Calculated properties

We ran SevenNet-0 (machine-learned potential) on HfFeZn2Ag2 (Imm2) (1 + 1 superlattice) and found that its highest phonon frequency at q = 0 for the cell used in the calculation is 340.1 cm⁻¹.